{"compound": "Pt3GeBi5", "space_group": "P31m, #157", "method": "r2SCAN+rVV10", "plasma frequency [eV]": 4.50, "rms Fermi velocity [×10⁵ m/s]": 7.01, "resistivity times mean free path [×10⁻¹⁶ Ω m²]": 18.2, "lowest plasma frequency [eV]": 4.36, "highest plasma frequency [eV]": 4.76, "resistivity times mean free path along best axis [×10⁻¹⁶ Ω m²]": 18.1}
{"compound": "Ba2AuSn2", "space_group": "C2/m", "method": "DFT-r2SCAN", "plasma frequency [eV]": 1.93, "rms Fermi velocity [×10⁵ m/s]": 2.75, "resistivity times mean free path [×10⁻¹⁶ Ω m²]": 40.2, "lowest plasma frequency [eV]": 1.29, "highest plasma frequency [eV]": 2.54, "resistivity times mean free path along best axis [×10⁻¹⁶ Ω m²]": 26.6}
{"compound": "TiAgIn2", "space_group": "P4/mmm, #123", "method": "DFT-r2SCAN", "plasma frequency [eV]": 3.24, "rms Fermi velocity [×10⁵ m/s]": 4.24, "resistivity times mean free path [×10⁻¹⁶ Ω m²]": 21.6, "lowest plasma frequency [eV]": 3.14, "highest plasma frequency [eV]": 3.29, "resistivity times mean free path along best axis [×10⁻¹⁶ Ω m²]": 21.0}
{"compound": "Sr3Sc2ZrAs6", "space_group": "C2/m, #12", "method": "r2SCAN+rVV10", "plasma frequency [eV]": 3.16, "rms Fermi velocity [×10⁵ m/s]": 4.87, "resistivity times mean free path [×10⁻¹⁶ Ω m²]": 25.6, "lowest plasma frequency [eV]": 2.47, "highest plasma frequency [eV]": 3.46, "resistivity times mean free path along best axis [×10⁻¹⁶ Ω m²]": 21.4}
{"compound": "SrRh6Sn3Sb", "space_group": "P-6m2, #187", "method": "DFT-r2SCAN", "plasma frequency [eV]": 3.30, "rms Fermi velocity [×10⁵ m/s]": 4.69, "resistivity times mean free path [×10⁻¹⁶ Ω m²]": 21.8, "lowest plasma frequency [eV]": 2.99, "highest plasma frequency [eV]": 3.45, "resistivity times mean free path along best axis [×10⁻¹⁶ Ω m²]": 20.3}
{"compound": "Ca3Pd3Sn", "space_group": "Cmcm, #63", "method": "DFT-r2SCAN", "plasma frequency [eV]": 3.34, "rms Fermi velocity [×10⁵ m/s]": 4.43, "resistivity times mean free path [×10⁻¹⁶ Ω m²]": 20.8, "lowest plasma frequency [eV]": 2.35, "highest plasma frequency [eV]": 3.92, "resistivity times mean free path along best axis [×10⁻¹⁶ Ω m²]": 16.9}
{"compound": "MgTi3", "space_group": "P-6m2, #187", "method": "DFT-r2SCAN", "plasma frequency [eV]": 2.73, "rms Fermi velocity [×10⁵ m/s]": 2.45, "resistivity times mean free path [×10⁻¹⁶ Ω m²]": 17.4, "lowest plasma frequency [eV]": 1.87, "highest plasma frequency [eV]": 3.07, "resistivity times mean free path along best axis [×10⁻¹⁶ Ω m²]": 14.0}
{"compound": "Hf4AuIn", "space_group": "P4/mmm, #123", "method": "DFT-r2SCAN", "plasma frequency [eV]": 3.08, "rms Fermi velocity [×10⁵ m/s]": 3.76, "resistivity times mean free path [×10⁻¹⁶ Ω m²]": 22.5, "lowest plasma frequency [eV]": 3.08, "highest plasma frequency [eV]": 3.09, "resistivity times mean free path along best axis [×10⁻¹⁶ Ω m²]": 22.2}
{"compound": "Sr6PtAu5", "space_group": "Cmmm, #65", "method": "DFT-r2SCAN", "plasma frequency [eV]": 5.39, "rms Fermi velocity [×10⁵ m/s]": 6.88, "resistivity times mean free path [×10⁻¹⁶ Ω m²]": 12.4, "lowest plasma frequency [eV]": 5.30, "highest plasma frequency [eV]": 5.51, "resistivity times mean free path along best axis [×10⁻¹⁶ Ω m²]": 11.9}
{"compound": "La6YTe8", "space_group": "Fm-3m", "method": "r2SCAN+rVV10", "plasma frequency [eV]": 3.30, "rms Fermi velocity [×10⁵ m/s]": 5.46, "resistivity times mean free path [×10⁻¹⁶ Ω m²]": 26.3}
{"compound": "PrBe13", "space_group": "Fm-3c, #226", "method": "DFT-r2SCAN", "plasma frequency [eV]": 4.12, "rms Fermi velocity [×10⁵ m/s]": 5.93, "resistivity times mean free path [×10⁻¹⁶ Ω m²]": 18.4}
{"compound": "MgAl", "space_group": "Pmma", "method": "DFT-r2SCAN", "plasma frequency [eV]": 8.46, "rms Fermi velocity [×10⁵ m/s]": 12.1, "resistivity times mean free path [×10⁻¹⁶ Ω m²]": 8.84, "lowest plasma frequency [eV]": 8.17, "highest plasma frequency [eV]": 8.93, "resistivity times mean free path along best axis [×10⁻¹⁶ Ω m²]": 7.89}